First-principles data

- PdHgS2 (C2/m, No. 12): r²SCAN+rVV10 lowest optical vibration at Γ 61 cm⁻¹, highest vibration at Γ, without the longitudinal shift 340 cm⁻¹
- TlNO3 (Pnma, No. 62): r²SCAN+rVV10 lowest optical vibration at Γ 30 cm⁻¹, highest vibration at Γ, with the longitudinal shift 1437 cm⁻¹
- Si4BC4S (P3m1, No. 156): r²SCAN+rVV10 lowest optical vibration at Γ 53 cm⁻¹, highest vibration at Γ, without the longitudinal shift 1084 cm⁻¹
- Ti3S2Br6 (P-3m1, No. 164): r²SCAN+rVV10 lowest optical vibration at Γ 59 cm⁻¹, highest vibration at Γ, without the longitudinal shift 370 cm⁻¹
- SrCsTeCl (P4/nmm, No. 129): r²SCAN+rVV10 lowest optical vibration at Γ 24 cm⁻¹, highest vibration at Γ, with the longitudinal shift 170 cm⁻¹
- NaNiAs (P4/nmm): r2SCAN lowest optical vibration at Γ 67 cm⁻¹, highest vibration at Γ, without the longitudinal shift 236 cm⁻¹
- Ti5Be2O12 (P2/m, No. 10): r²SCAN+U lowest optical vibration at Γ -102 cm⁻¹, highest vibration at Γ, without the longitudinal shift 901 cm⁻¹
- GaGeBr5 (P-1, No. 2): r²SCAN+D4 lowest optical vibration at Γ 26 cm⁻¹, highest vibration at Γ, with the longitudinal shift 319 cm⁻¹
- HgSrF4 (I4_1/amd, No. 141): r²SCAN+rVV10 lowest optical vibration at Γ 55 cm⁻¹, highest vibration at Γ, with the longitudinal shift 376 cm⁻¹
- rhombohedral AsI3: r²SCAN+D4 lowest optical vibration at Γ 38 cm⁻¹, highest vibration at Γ, with the longitudinal shift 216 cm⁻¹
- MnSiF6 (P312, No. 149): r²SCAN+U lowest optical vibration at Γ 111 cm⁻¹, highest vibration at Γ, without the longitudinal shift 711 cm⁻¹
- Ba2Rb2Te3 (I2_13, No. 199): r²SCAN+rVV10 lowest optical vibration at Γ 50 cm⁻¹, highest vibration at Γ, with the longitudinal shift 132 cm⁻¹
- BiCsO2 (P2_1/c, No. 14): r²SCAN+rVV10 lowest optical vibration at Γ 21 cm⁻¹, highest vibration at Γ, with the longitudinal shift 616 cm⁻¹
- GeAs2Te4 (R-3m): r²SCAN+rVV10 lowest optical vibration at Γ -64 cm⁻¹, highest vibration at Γ, with the longitudinal shift 197 cm⁻¹
- NiBe3Al2 (Cmcm): r2SCAN lowest optical vibration at Γ 168 cm⁻¹, highest vibration at Γ, without the longitudinal shift 709 cm⁻¹
- Rb2TeSe4 (C2/m, No. 12): r²SCAN+rVV10 lowest optical vibration at Γ 41 cm⁻¹, highest vibration at Γ, with the longitudinal shift 256 cm⁻¹
- MnCaCl4 (I4_1/a, No. 88): r²SCAN+U+rVV10 lowest optical vibration at Γ 56 cm⁻¹, highest vibration at Γ, without the longitudinal shift 302 cm⁻¹
- ScOBr (Pmmn, No. 59): r²SCAN+rVV10 lowest optical vibration at Γ 48 cm⁻¹, highest vibration at Γ, with the longitudinal shift 640 cm⁻¹
- Mo2O3 (R-3c): r²SCAN+U lowest optical vibration at Γ 180 cm⁻¹, highest vibration at Γ, without the longitudinal shift 650 cm⁻¹
- PrPtH5 (Pmc21): r2SCAN lowest optical vibration at Γ 57 cm⁻¹, highest vibration at Γ, without the longitudinal shift 2189 cm⁻¹
- HfMoO7Te (P3, No. 143): r²SCAN+D4 lowest optical vibration at Γ -19 cm⁻¹, highest vibration at Γ, with the longitudinal shift 993 cm⁻¹